crystal, symmetry, case, functional, remark, result
SnHfS2Se2, P3m1, -0.75% uniaxial strain along [11-20], SevenNet-l3i5+D3(BJ) (machine-learned potential), -, lowest zone-center optical phonon frequency (negative if imaginary) 19.77 cm⁻¹
Mn5Fe5Si2C2, Cmcm, -, DFT (PBE), -, formation enthalpy -0.16 eV atom⁻¹
Co12MoNb3, P4/mmm, -, revPBE, -, average DOS within approximately ±0.4 eV of the Fermi level 1.000 states/eV per atom
PbNa, P4/mmm, -, DFT (PBE), -, single-crystal elastic constant C13 14.33 GPa; single-crystal elastic constant C33 32.28 GPa; single-crystal elastic constant C44 11.55 GPa; isotropic Poisson ratio (VRH) 0.275; v_L (polycrystal) 2.396 km s⁻¹; polycrystalline shear wave velocity 1.335 km s⁻¹
FeTiLa2O6, R-3, -, DFT (PBE), -, average DOS within approximately ±0.2 eV of the Fermi level 0.310 states/eV per atom; near-E_F spin polarization -100 %; largest atomic spin magnetic moment 3.374 μB
Zr2PbBaO6, Pmm2, -, DFT (PBEsol), without LO-TO splitting, highest-frequency Γ mode without LO–TO splitting 709 cm⁻¹
PtIn, Pm-3m, -, PW91, -, calculated band gap E_g 0.00 eV
LiC, Immm, +2% biaxial strain in the (010) plane, DFT (PBEsol), -, lowest zone-center optical phonon frequency (negative if imaginary) 265.8 cm⁻¹; one-third of the trace of the high-frequency dielectric tensor 3.347; long-wavelength index of refraction (isotropic average) 1.829